A neutral Sn-site vacancy (next to 1 Ni, 4 Pd and 4 Sn) in monoclinic Pd3NiSn6 (space group P2_1/c) (40-atom supercell, referenced to the pure elements) was studied in r2SCAN+rVV10 (remark: doubtful: it includes the strain energy of another functional's geometry), where its E_form equals 1.4 eV.
Within optB88-vdW, a neutral Ca-site vacancy (16-fold site) in monoclinic Ca3Pt7Cu2 (space group C2/m) (36-atom supercell, referenced to the pure elements) (remark: doubtful: it includes the strain energy of another functional's geometry) is found to have an E_form of 3.5 eV.
A neutral Zr-on-Hf antisite in HfZr2S6 (space group P-3m1) (36-atom cell, from the pure elements) was studied in PET-OMAD-S+D3(BJ) (machine-learned potential), where its E_form equals -0.1 eV.
A neutral Zn-on-Cu antisite defect in monoclinic RuCuZn2 (space group C2/m) (36-atom supercell, referenced to the pure elements) was studied in r2SCAN+rVV10 (remark: doubtful: it includes the strain energy of another functional's geometry), where its E_form equals 0.0 eV.
A neutral As-on-Al antisite defect (next to 4 As) in orthorhombic In3Al2P2As3 (space group Imm2) (30-atom supercell, referenced to the pure elements) was studied in SevenNet-0 (machine-learned potential), where its E_form equals 1.5 eV.
Within DFT-HSE06, a neutral Si self-interstitial in tetragonal Si5C3 (space group I-42m) (32-site supercell, μ_C at the C-rich limit) (remark: doubtful: it includes the strain energy of another functional's geometry) is found to have an E_form of 5.5 eV.
Within DFT-r2SCAN, a neutral O self-interstitial in rhombohedral AcZnPO (space group R-3m) (32-atom supercell, referenced to the pure elements) (remark: doubtful) is found to have an E_form of -2.2 eV.
A neutral Sc-on-Au antisite defect (8-fold site) in tetragonal Sc5RhAu4 (space group P4/mmm) (40-atom supercell, referenced to the pure elements) was studied in SevenNet-0 (machine-learned potential), where its E_form equals 1.4 eV.
A neutral P interstitial in Ga4Al4N7P (space group Cm) (32-atom cell, from the pure elements) was studied in DFT (LDA) (remark: doubtful: it includes the strain energy of another functional's geometry), where its E_form equals 4.4 eV.
A neutral Ge-on-Sn antisite defect in hexagonal La2Cu2GeSn (space group P-6m2) (24-atom supercell, referenced to the pure elements) was studied in PET-OMAD-S (machine-learned potential), where its E_form equals -0.2 eV.
A neutral interstitial Ar atom in Th3P4-type La3Te4 (28-site supercell, μ_Te at the Te-rich limit) was studied in DFT-r2SCAN, where its E_form equals 4.1 eV.
A neutral Al-site vacancy in trigonal Mo2Al (space group P-3m1) (27-site supercell, μ_Al at the Al-rich limit) was studied in DFT-PBEsol, where its E_form equals 2.8 eV.